DFT results

BaAu₂TiTe₄ (I222, #23) by r²SCAN+SOC => formation energy -0.77 eV per atom